| crystal | case | functional | remark | result |
|---|---|---|---|---|
| fluorine substituting for oxygen in amorphous InGaZnO4 generated with a cooling rate of 270 K/ps | averaged over sites, Fermi level at EC, chemical potentials from ½F2 and ½O2 | HSE06 (relaxed in HSE06) | a learned potential made the glass; not checked against measurements | formation energy of the defect in the +1 charge state -0.70 eV |
| 2H-molybdenum diselenide | chromium-for-molybdenum substitution (Cr_{Mo}), μi = μi(pure element) for every species | rev-vdW-DF2 with HSE06 band edges | a lower state may be missing; not checked against measurements | defect formation energy with EF halfway between the VBM and CBM 0.64 eV; defect charge state q (EF at midgap) 0.00 e |
| anatase TiO2 with 1 Nd for Ti and 1 interstitial H in 8 formula units | lowest arrangement found, stress-free, space group P1 | r2SCAN+rVV10 | not checked against measurements | avg. bond distance for Ti 1.940 Å; effective co-ordination number of titanium 5.7; avg. bond distance for Nd 2.318 Å; effective co-ordination number of neodymium 5.7; avg. bond distance for H 0.976 Å; effective co-ordination number of hydrogen 1 |
| S substituting for Si at the coincidence interface of tetragonal WSi2(110) with Si-terminated 3C-SiC(111) | substituting on the most open Si site, one solute atom per 0.71 nm², matched at 4:9 surface cells, rotated by 0.2°, SiC strained by -1.7% and -2.5% | DFT-r2SCAN | not checked against measurements; an idealized interface, with no sites tried inside the SiC | E_seg relative to a substitutional site in bulk WSi2 (negative if bound) -2.79 eV |
| wurtzite AlN with Be on 2.08% of the cation sites and O on 2.08% of the anion sites | stress-free, one quasi-random Al47BeN47O cell | DFT-PBEsol | the same calculation in r2SCAN+rVV10 missed its lab check | squared thickness-mode coupling factor k_t² 7.8 % |
| bare Ru(0001) | reaction MoCl5 → MoCl4* + Cl* at a full inhibitor layer of butanal (bound by butanal → C4H7O* + ½ H2; 3.8 per nm²), less one molecule per cell,, 1.57 nm² cell, gas at 10 Pa | transition-state theory on optB88-vdW//r2SCAN+rVV10 | not checked against measurements; from a constrained structure, not a true saddle; the inhibitors move aside, over an unknown barrier; the product can fall back, so it assumes a further step that takes 1 s; with estimated vibrations | log10 of net reaction events per site per second at 250 °C, disregarding competing reactions -0.4; log10 of net reaction events per site per second at 400 °C, disregarding competing reactions -0.2; log10 of net reaction events per site per second at 550 °C, disregarding competing reactions 0.0 |
| bare Cu(111) | reaction [C2H3O2]* + Zr(NMe2)4 → NMe2* + [C2H3O2]Zr(NMe2)3* (Zr(NMe2)4 = tetrakis(dimethylamido)zirconium) at a full inhibitor layer of acetic acid (bound by AcOH → C2H3O2* + ½ H2; 6.7 per nm²), less one molecule per cell,, 1.48 nm² cell, gas at 10 Pa | transition-state theory on r2SCAN+rVV10 | not checked against measurements; from a constrained structure, not a true saddle; the product can fall back, so it assumes a further step that takes 1 s; the top may be a constrained point on the way into the layer; with estimated vibrations | log10 of net reaction events per site per second at 150 °C, disregarding competing reactions -4.4; log10 of net reaction events per site per second at 250 °C, disregarding competing reactions -6.9; log10 of net reaction events per site per second at 350 °C, disregarding competing reactions -8.6 |
| an intermediate of the gas-phase ligand exchange AlCl3 + AlH(CH3)2 → AlHCl2 + Al(CH3)2Cl | singlet, with both the old and the new bonds | ωB97M-V//ωB97X-D3(BJ) | not checked against measurements | ΔH_298 with respect to the isolated reactants -144.9 kJ/mol |
| the reaction MoF6* + Si* → MoF5* + SiF* on Mo(110) precovered with 10.7 Si per nm² | 1.12 nm² cell | harmonic transition-state theory on RPBE//rev-vdW-DF2 | the surface itself rearranges; an adsorbed state may be short-lived; only an estimate, as no saddle converged; may be too fast, as any rise to the separated fragments isn't counted; further bonds break past the saddle | log₁₀(k1/s⁻¹), forward step, per site with θ = 1 for each adsorbed reactant, T = 200 °C 7.1; log₁₀(k1/s⁻¹), forward step, per site with θ = 1 for each adsorbed reactant, T = 300 °C 8.1; log₁₀(k1/s⁻¹), forward step, per site with θ = 1 for each adsorbed reactant, T = 400 °C 8.7 |
| near-interface hydrogen interstitial in HfO2/SiO2/strained Si0.75Ge0.25(001) (lattice-matched in plane to Si) | 0.6 Å into the amorphous SiO2 from interface 4, the lower (001) face of Si0.75Ge0.25 against SiO2, bonded to 2 Si at charge +1, bonded to 1 Si at charge -1 | HISS | one site in one model; a metastable level in HSE06; its depth differs with its charge; the same calculation in HSE06 missed its lab check | Et − Ev (+1/-1), Si0.75Ge0.25 0.65 eV |
| Zr-substituted wurtzite AlN (cation-site fraction 6.25%) with compensating cation vacancies (cation-site fraction 2.08%) | single-domain (0001) epitaxial film, -2% biaxial strain, alloy modeled by one Al44Zr3N48 SQS | DFT-PBEsol | the same calculation in r2SCAN+rVV10 missed its lab check | effective piezoelectric coefficient d33,f of a clamped film along the film normal 6.74 pm/V |
| gaseous Mo(NCMe) | name: (acetonitrile)molybdenum | binary-encounter-Bethe (BEB) theory on Hartree-Fock orbitals with an ωB97M-V threshold | not checked against measurements; Hartree-Fock's electronic state may differ from DFT's | total electron ionization (EI) cross-section maximum 12.4 Å²; electron kinetic energy at the ionisation cross-section peak (E_peak) 70 eV |
| ferroelectric orthorhombic (Pca2_1) Hf0.25Zr0.75O2 with 6.25% uncompensated oxygen vacancies (per O site) | σ = 0, Zr24Hf8O60 SQS (one configuration), monodomain, direction 1 = longest axis, direction 3 = +P defined from the fluorite structure | r2SCAN+rVV10 | not checked against measurements | C44 86 GPa; C55 91 GPa; C66 127 GPa |
| the gas-phase abstraction SiH2Cl2 + Cl → SiHCl2 + HCl | - | PBE0-D3(BJ)//ωB97X-D3(BJ) | - | enthalpy change of the reaction at 298 K -59.3 kJ/mol |
| La- and Nb-codoped o-HfO2 (Pca2₁), La at 6.25% and Nb at 6.25% of the cation sublattice | (001) film, -2% epitaxial strain, one Hf28La2Nb2O64 SQS supercell | r2SCAN+rVV10 | - | ECN(La) 6.8; mean bond length of lanthanum atoms 2.347 Å; ECN(Hf) 6.7; mean bond length of hafnium atoms 2.118 Å; ECN(Nb) 6.5; mean bond length of niobium atoms 2.035 Å |
| gas-phase reaction WBr5 + SiH4 → WHBr4 + SiH3Br | - | PBE0-D3(BJ) | not checked against measurements; spin-orbit coupling is treated only roughly | one-step activation enthalpy at 298 K relative to the separated reactants 47.5 kJ/mol; ΔS^‡ of the elementary step at 298 K and 1 bar, vs. separated reactants -142 J/(mol K) |